DFT results

[PET-OMat-S (machine-learned potential)] HfVN2 (P4/mmm, no. 123) (remark: not the ground state): lowest optical-branch frequency at the BZ center (negative for an imaginary mode) = 126.1 cm⁻¹
[PBEsol] BeZn3Te4 (P3m1, no. 156), +1.8% shear strain between [1-100] and [0001]: lowest optical-branch frequency at the BZ center (negative for an imaginary mode) = 33.22 cm⁻¹
[SevenNet-l3i5 (machine-learned potential)] ZrIr3B2 (P6/mmm, no. 191): lowest optical-branch frequency at the BZ center (negative for an imaginary mode) = -26.73 cm⁻¹
[GFN1-xTB (tight binding)] Ti4NbN5 (I4/m, no. 87): lowest optical-branch frequency at the BZ center (negative for an imaginary mode) = 149.2 cm⁻¹
[PBE] TiZr2O6 (Immm, no. 71), at 6 GPa: lowest optical-branch frequency at the BZ center (negative for an imaginary mode) = -193.5 cm⁻¹
[PBE] Ru2Al9 (P21/c): lowest optical-branch frequency at the BZ center (negative for an imaginary mode) = 61.69 cm⁻¹
[r²SCAN] rutile (TiO2) (remark: doubtful): lowest optical-branch frequency at the BZ center (negative for an imaginary mode) = 77.01 cm⁻¹
[PET-OMat-S (machine-learned potential)] trirutile ZnTa2O6: lowest optical-branch frequency at the BZ center (negative for an imaginary mode) = 29.62 cm⁻¹
[PBEsol] ordered MnS0.5Se0.5 (P-6m2, no. 187): lowest optical-branch frequency at the BZ center (negative for an imaginary mode) = 101.1 cm⁻¹
[PBE] ordered SnHf0.5Zr0.5O3 (P4/mmm, no. 123): lowest optical-branch frequency at the BZ center (negative for an imaginary mode) = -170.7 cm⁻¹, relative permittivity εr (electronic contribution, averaged over directions) = 7.534
[LDA] alpha-PbO2 (Pbcn), +2% biaxial strain in the (100) plane (remark: doubtful: it relaxed to a cell whose proportions differ from the given one's by over 8%): lowest optical-branch frequency at the BZ center (negative for an imaginary mode) = 57.54 cm⁻¹
[PET-MAD-S 1.6 (machine-learned potential)] 2H-GaAs: lowest optical-branch frequency at the BZ center (negative for an imaginary mode) = 63.61 cm⁻¹
[GFN1-xTB (tight binding)] CoNiSi4 (P4/mmm, no. 123), -4.5% biaxial strain in the (001) plane, other dimensions held: lowest optical-branch frequency at the BZ center (negative for an imaginary mode) = 94.43 cm⁻¹
[PBE+D3(BJ)] w-BN (P63mc), +3% uniaxial strain along [0001], other dimensions held: lowest optical-branch frequency at the BZ center (negative for an imaginary mode) = 467.7 cm⁻¹, relative permittivity εr (electronic contribution, averaged over directions) = 4.665 [expt.: unstrained BN (phase not stated): electronic permittivity = 4.5]
[PET-OMat-S (machine-learned potential)] Ge2BiGa3S8 (C222, no. 21): lowest optical-branch frequency at the BZ center (negative for an imaginary mode) = -140.2 cm⁻¹
[LDA] ordered Cd0.75Zn0.25S (P-43m, no. 215), at 4.5 GPa: lowest optical-branch frequency at the BZ center (negative for an imaginary mode) = 42.97 cm⁻¹, relative permittivity εr (electronic contribution, averaged over directions) = 6.435
[MACE-MPA-0+D3(BJ) (machine-learned potential)] cuprite (Cu2O), -0.75% uniaxial strain along [001]: lowest optical-branch frequency at the BZ center (negative for an imaginary mode) = 48.87 cm⁻¹
[PBEsol] tetragonal PbTiO3 (P4mm, no. 99): lowest optical-branch frequency at the BZ center (negative for an imaginary mode) = 89.30 cm⁻¹, relative permittivity εr (electronic contribution, averaged over directions) = 7.190 [expt.: electronic permittivity = 7 (300 K)]
[PBEsol] layered LiNbO2, +2% biaxial strain in the (0001) plane: lowest optical-branch frequency at the BZ center (negative for an imaginary mode) = 66.56 cm⁻¹
[PET-OMAD-S+D3(BJ) (machine-learned potential)] ordered AlP0.5As0.5 (R3m, no. 160): lowest optical-branch frequency at the BZ center (negative for an imaginary mode) = 76.46 cm⁻¹
[PET-OMat-S (machine-learned potential)] LaBiAl2O6 (R3, no. 146): lowest optical-branch frequency at the BZ center (negative for an imaginary mode) = 90.47 cm⁻¹
[PBEsol] α-GeTe (R3m), at 6 GPa: lowest optical-branch frequency at the BZ center (negative for an imaginary mode) = 63.18 cm⁻¹
[r²SCAN] ordered Mg0.5Zn0.5O (P-3m1, no. 164), +2.4% uniaxial strain along [11-20]: lowest optical-branch frequency at the BZ center (negative for an imaginary mode) = 79.27 cm⁻¹
[PBE] Li2SnF6 (P-31m), +0.5% uniaxial strain along [11-20]: lowest optical-branch frequency at the BZ center (negative for an imaginary mode) = 165.0 cm⁻¹, relative permittivity εr (electronic contribution, averaged over directions) = 2.245, n∞ (orientational average) = 1.498